Calculated properties

Compound & Symmetry & Case & Functional & Remark & Result \\
\hline
4H-SiC(000-1), with one H on each top C atom, after adsorbing 8.1 H per nm² & - & 0.98 nm² cell & r²SCAN+rVV10 & a rebuilt layer, which a real surface needn't reach; on the hexagonally stacked one of this polytype's two terraces & average Bader charge, before surface modification, on surface C atoms that receive 1 added H -2.54 e; Q$_{Bader}$ (mean, after modification) of surface C bonded to 1 added H -1.82 e; starting mean length of the surviving C–Si back bonds at surface C to which 1 added H will be bonded 1.879 Å; mean C–Si back-bond length after modification, intact back bonds of surface C bonded to 1 added H 1.869 Å \\
dissociation of adsorbed HCHO into adsorbed HCO and H on CO-precovered Mo(110) (12.5 CO per nm²) & - & cell cross-section 1.12 nm^2 & harmonic transition-state theory on rev-vdW-DF2 & this method missed its lab check on clean surfaces' barriers; the barrier may be too high, as the path starts above the reactants' lowest state & log10 of the forward rate constant in s⁻¹ at 200 °C 8.7; log10 of the forward rate constant in s⁻¹ at 300 °C 9.5; log10 of the forward rate constant in s⁻¹ at 400 °C 10.1; log10 of the backward rate constant in site⁻¹ s⁻¹ at 300 °C and unit coverages 5.5 \\
AlF$_3$ & - & primary knock-on fluorine atom, α-AlF$_3$ structure, struck atom bonded to 2 Al, 176-atom cell, T = 0 K, recoil about 3° from the reverse of one bond vector, 29° off the nearest bond vector, 57° to the c axis, passing 0.8 Å from the F atom 5.0 Å ahead, one 39.1 eV recoil run & r²SCAN molecular dynamics & - & displacement of the primary knock-on atom from its lattice site at 2.82 fs 0.55 Å; displacement of the primary knock-on atom from its lattice site at 3.97 fs 0.76 Å; displacement of the primary knock-on atom from its lattice site at 6.44 fs 1.12 Å; displacement of the primary knock-on atom from its lattice site at 9.54 fs 1.45 Å; displacement of the primary knock-on atom from its lattice site at 14.05 fs 1.83 Å; displacement of the primary knock-on atom from its lattice site at 20.32 fs 2.29 Å \\
one In adatom on adsorbate-free anatase TiO$_2$(101) & - & - & PBEsol & the same calculation in r2SCAN+rVV10 missed its lab check on metal adatoms & adsorption energy relative to the free atom (negative = bound) -2.549 eV \\
aqueous conversion of [Sc(C2HO4)(H2O)5]²⁺ (distorted pentagonal bipyramidal, singlet, ligand bound by 2 carboxyl O, protonated at carboxyl O) to [Sc(C2HO4)(H2O)7]²⁺ (dodecahedral, singlet, ligand bound by 1 carboxyl O, protonated at carboxyl O) & - & balanced by liquid water; ligand, in any protonation state: oxalate & PBE0-D3(BJ)/SMD//B3LYP-D4 with no outer waters & not checked against measurements & ΔG° at 25 °C 40.3 kJ/mol \\
step CH$_3$CH* → CH$_3$* + CH* on the θ phase of CuAl$_2$, (101) facet, Al/Cu-terminated & - & - & rev-vdW-DF2 & this method missed its lab check; the surface itself rearranges & reaction barrier measured from the adsorbed reactant 1.61 eV \\
a-In–Ga–Zn–O with cation ratio In:Ga:Zn = 3:1:2 & - & In atom (bonded to 5 O; 3.23 Å from the defect) at an O vacancy holding two H (charge 0; as two H on metals; the missing O was bonded to 1 In and 2 Zn; nearest metals Zn at 2.0 Å, In at 2.0 Å, Zn at 2.3 Å, In at 3.2 Å and Ga at 3.5 Å) & r²SCAN & such values missed their lab check, which had only other elements; a learned potential made the glass & indium-115 quadrupolar coupling C_Q -170 MHz; asymmetry parameter of the nuclear quadrupole interaction 0.70 \\
an NbOI2-type monolayer of TaOBrI (Br and I on alternate bridges, with the metals paired across Br) & - & in a form with no polar shift, on the polar form's lattice & LDA & not checked against measurements; it has no polar well & energy relative to the polar phase 0.0 meV per 8-atom cell \\
zinc-blende GaAs & F$\bar{4}$3m, cubic & nitrogen interstitial, spin-polarized, total moment 0 μB at charge state +1 and 1 μB at charge state 0, not the lowest-energy structure but a metastable one at charge state +1 & r²SCAN & one charge would lose its carrier to a band; such barriers missed their lab check, and real ones can be far lower & classical activation energy for electron capture at charge +1, from the CC diagram 2.27 eV; classical hole trapping barrier from configuration-coordinate potential energy curves, defect charge 0 before capture 0.11 eV; Marcus barrier for hole capture in charge state 0 0.11 eV \\
bare monoclinic ZrO2(001) & - & surface Zr atom (bonded to 6 O, and to O of the adsorbate; 1.1 Å below the adsorbate-free surface's top heavy atom) beside reacted MeOH (split into CH3O (on Zr) and H (on O)), coverage 0.93 per nm² & r²SCAN ΔSCF on r²SCAN+rVV10 geometries & its lab check passed, but had no case like this; the surface is metastable, as it has a lower form; its calibration, in a metal, may not carry over; other products may be lower; less sure for a transition metal in a compound & Zr 3d5/2 BE (vs. E$_{vac}$ of the adsorbate-free surface, one-point calibration to experiment) 187.58 eV \\
clean TiC(100) surface & - & ordered monolayer of the thiol C10H5F17S (R-SH → RS* + ½ H2, R = 1H,1H,2H,2H-perfluorodecyl), 3.57 molecules/nm², 2 per cell & rev-vdW-DF2 & this kind of calculation missed its lab check; such changes were mostly too negative & coating-induced work function change -0.13 eV \\
a bilayer of GaSe-type Ga2SSe (Se-Ga-Ga-S from the bottom) on HfS2 sliding from AbC AbbA to AbC BccB stacking & - & sites lettered from the bottom, anions in capitals, strained to a common lattice & optB86b-vdW & not checked against measurements; sensitive to the choice of valence shells & interlayer binding energy (in AbC AbbA stacking) 20.63 meV/Å²; interlayer sliding barrier for sliding away from AbC AbbA stacking 19.31 meV per unit cell; areal sliding barrier from AbC AbbA stacking 1.676 meV Å⁻²; sliding barrier out of AbC BccB stacking 7.09 meV per unit cell; peak interlayer shear stress (out of AbC AbbA stacking) 357 MPa \\
B3 AlAs & - & silicon-on-aluminum substitution adjacent to a beryllium-on-aluminum substitution, charge 0, Cs symmetry, local vibrational mode: the 2nd highest of 3 & RPBE at r²SCAN's lattice & - & harmonic mode frequency ω (64-site supercell, Brillouin zone sampled at one point) 484 1/cm \\
aqueous cleavage of the Si-C bond of SiF3-CH=CH2 (a cluster model of a low-k film, as made or after a plasma) by water & - & neat H₂O, 3 added explicit H₂O, associative route other than the lowest-lying one located & r²SCAN-D4/SMD//B3LYP-D4 & this method missed its lab check & Gibbs free energy of activation ΔG‡ at 25 °C for the greatest climb from the reactants or any previously reached minimum 96.8 kJ/mol \\
a-InGaZnO$_4$ with 6.9 surface OH sites per nm² & - & band of the O-H stretch of OH bonded to two Zn (one mode per cell) at the reacting site before the step O-H* + SiH3(NiPr2) → O-SiH3* + HNiPr2, supercell cross-section 1.2 nm² & PBEsol & one small patch, and a learned potential made the glass & average length of the stretching bonds 0.976 Å \\
the reaction RhH(CO)4* → Rh(CO)4* + H* on Rh(111) precovered with 7.9 O per nm² & - & 1.01 nm² cell & harmonic transition-state theory on optB88-vdW//rev-vdW-DF2 & the same calculation in rev-vdW-DF2 missed its lab check on clean surfaces' barriers; a ligand is bound by another atom than usual; the layer rearranges into a higher form than its reference, and a lower one may exist; an adsorbed state may be short-lived; it may split as it lands; the search may have missed a lower arrangement of the layer; the saddle is mainly another motion than the bond's breaking; may be too fast, as any rise to the separated fragments isn't counted & log10 of the forward rate constant in s⁻¹ at 200 °C 13.0; log10 of the forward rate constant in s⁻¹ at 300 °C 13.1; log10 of the forward rate constant in s⁻¹ at 400 °C 13.1 \\
hydroxylated α-cristobalite SiO$_2$(101) (single silanols, 4.9 OH/nm²) & - & reaction O-SiH3* + MeOH → O-SiH2(OMe)* + H2 (co-reactant's ligand exchange; following O-H* + SiH3(NiPr2) → O-SiH3* + HNiPr2; the grafted Si is bonded to one O of the surface), slab area 1.63 nm² per cell & RPBE//r²SCAN+rVV10 & not checked against measurements & ΔE$_{ads}$ of the pre-reaction complex (negative when bound) -0.26 eV; final-state energy with the by-product desorbed, referenced to the isolated reactants -0.83 eV; pre-desorption reaction energy E$_{rxn}$ (vs. separated reactants) -0.85 eV; E$_{des}$ of the gas-phase product 0.02 eV \\
baddeleyite-type HfO$_2$ & - & copper interstitial adjacent to an yttrium-on-hafnium substitution, lowest-energy configuration for each charge state & DD-r²SCAN & not checked against measurements & min eig(P$_{ij}$), elastic dipole tensor, q = +2, E$_F$ − E$_{VBM}$ = 0 (positive for expansion) 11.6 eV; intermediate principal value of the elastic dipole tensor (positive = expansive) for charge state +2, Fermi level at the VBM 17.1 eV; P$_1$ in the +2 charge state for E$_F$ = E$_v$ (elastic dipole principal values ordered P$_1$ ≥ P$_2$ ≥ P$_3$, positive for dilatation of the crystal) 24.5 eV \\
gaseous MeOH & - & name: methanol & binary-encounter-Bethe (BEB) theory on G0W0 levels//ωB97X-D3(BJ) & not checked against measurements & rate coefficient for ionization by electron impact (Maxwell–Boltzmann distribution, k_BT_e = 2 eV) 5.8e-17 m³/s; rate coefficient for ionization by electron impact (Maxwell–Boltzmann distribution, k_BT_e = 3 eV) 6e-16 m³/s; rate coefficient for ionization by electron impact (Maxwell–Boltzmann distribution, k_BT_e = 5 eV) 4.8e-15 m³/s; rate coefficient for ionization by electron impact (Maxwell–Boltzmann distribution, k_BT_e = 10 eV) 3e-14 m³/s \\
diamond cubic Si & Fd$\bar{3}$m, cubic & substitutional sulfur adjacent to substitutional arsenic, charge 0, spin 1/2, about Cs symmetry, nucleus: Si with 4 Si at 2.35 to 2.37 Å, 3.75 Å from the atom with the most spin, mean of 2 alike & PBEsol on HSE06 geometries & the cell is far too small for this state & local spin population from Voronoi analysis 0.013 electrons \\
single Ni impurity atom in glassy SiOₓ with x = 1.75 & - & net charge +1, mean of per-cell minimum-energy sites & r²SCAN & the glass is a bond-switching model & net spin moment 1 μ_B \\
c-BN & - & cobalt-on-boron substitution, charge +1, spin 1/2, about Cs symmetry, nucleus: B with 4 N at 1.55 to 1.56 Å, 2.64 Å from the atom with the most spin, mean of 2 alike & r²SCAN on HSE06 geometries & - & ¹¹B quadrupolar coupling constant C$_Q$ 0.39 MHz; local spin population from Voronoi analysis 0.006 electrons \\
metal-ferroelectric-metal stack of (001)-oriented Pca2_1 HfO$_2$ and Si-terminated WSi$_2$(001) at zero bias & - & 8 cation planes thick, tetragonal WSi2 strained to fit the film, abrupt single-domain model, polarization counted from cubic fluorite, polarized from bottom to top, with one O moved from the film's outermost layer into the electrode at the top interface, one per 52 Å², neutral cell & PBEsol with a finer k-mesh on r²SCAN+rVV10 geometries & the same calculation in r2SCAN+rVV10 missed its lab check & O transfer energy from the film into the electrode 4.17 eV \\
ordered Mg$_{0.5}$Zn$_{0.5}$O & Pmc2$_1$, orthorhombic & germanium-on-magnesium substitution, chemically ordered alloy, elemental reservoirs (Δμ$_i$ = 0 for all species) & r²SCAN with HSE06 band edges & not checked against measurements & defect formation energy at mid-gap 1.69 eV; ground-state defect charge for E$_F$ − E$_V$ = E$_g$/2 2 e \\